Calculated properties

Q: What does r²SCAN+rVV10, for the best-conducting or the mean polarisation give for K2In2BiAs (P4mm) (remark: above a zero of ε1 at 1.49 eV that is too damped to count)?
A: The lowest plasmon energy for the most conductive or the average polarisation is 10.39 eV.

Q: What does r²SCAN+rVV10, for the best-conducting or the mean polarisation give for Er$_3$AsSeS (Imm2)?
A: The lowest plasmon energy for the most conductive or the average polarisation is 2.09 eV.

Q: What does r²SCAN, for the best-conducting or the mean polarisation give for Na4Bi2O (P2/m) (wavelength: 633, thickness: 10)?
A: The lowest plasmon energy for the most conductive or the average polarisation is 3.49 eV.

Q: What does r²SCAN, for the best-conducting or the mean polarisation give for Li2Cu5S5 (P63/mmc)?
A: The lowest plasmon energy for the most conductive or the average polarisation is 2.01 eV.

Q: What does r²SCAN, for the best-conducting or the mean polarisation give for Ti$_9$CrLi$_2$N$_{12}$ (Cmmm) (wavelength: 633, thickness: 10) (remark: above a zero of ε1 at 1.65 eV that is too damped to count)?
A: The lowest plasmon energy for the most conductive or the average polarisation is 12.36 eV.

Task: estimate the r²SCAN, for the best-conducting or the mean polarisation result for Pb$_2$Li$_7$ (P$\bar{3}$m1).
Answer: lowest plasmon energy for the most conductive or the average polarisation 1.17 eV

Q: What does r²SCAN, for the best-conducting or the mean polarisation give for Ga$_2$NiCu$_5$S$_8$ (I$\bar{4}$m2) (wavelength: 555, thickness: 200)?
A: The lowest plasmon energy for the most conductive or the average polarisation is 2.03 eV.

Task: estimate the r²SCAN, for the best-conducting or the mean polarisation result for Hf$_3$ScN (Pmn2$_1$) (remark: above a zero of ε1 at 0.28 eV that is too damped to count).
Answer: lowest plasmon energy for the most conductive or the average polarisation 15.92 eV

Task: estimate the r²SCAN, for the best-conducting or the mean polarisation result for PtMgGe (F$\bar{4}$3m) (remark: above a zero of ε1 at 2.92 eV that is too damped to count).
Answer: lowest plasmon energy for the most conductive or the average polarisation 16.47 eV

Q: What does r²SCAN, for the best-conducting or the mean polarisation give for RhTe$_2$ (C2/m) (remark: above a zero of ε1 at 0.69 eV that is too damped to count)?
A: The lowest plasmon energy for the most conductive or the average polarisation is 18.82 eV.

Q: What does r²SCAN, for the best-conducting or the mean polarisation give for SnIn$_3$Cu$_2$ (Fmm2)?
A: The lowest plasmon energy for the most conductive or the average polarisation is 12.31 eV.

Task: estimate the r²SCAN, for the best-conducting or the mean polarisation result for Y$_{12}$CaLi$_3$O$_{12}$N$_4$ (Im$\bar{3}$m).
Answer: lowest plasmon energy for the most conductive or the average polarisation 2.51 eV